Compound; Case; Theory; Remark; Result
clean In0.5Ga0.5As(110) slab; N atom (bonded to 2 H and C, and to Ga of the surface) of intact adsorbed aniline, surface coverage 0.69 nm⁻²; r²SCAN+rVV10; the alloy is an ordered stand-in; "smallest bond length d(N–H) 1.02 Å; longest N–H bond 1.03 Å; bond length d(N-C) 1.43 Å; r(N_ads–Ga_surf) 2.21 Å; height above the topmost non-hydrogen atom of the adsorbate-free surface 1.1 Å"
AlN(0001) with three OH and one H2O per four outermost Al atoms, one on each; "N atom (in NH4, which has no bond to the surface; bonded to 4 H; donating 3 H bonds to O) of reacted NH3 (turned into NH4 (with H from the slab, with no bond to the surface)), surface coverage 1.00 nm⁻²"; r²SCAN+rVV10; "the slab has an unscreened polarization field; the surface is metastable, as it has a lower form; other products may be lower"; "smallest bond length d(N–H) 1.01 Å; longest N–H bond 1.08 Å; minimum d(H···A) for hydrogen bonds donated to O 1.51 Å; height above the topmost non-hydrogen atom of the adsorbate-free surface 1.7 Å"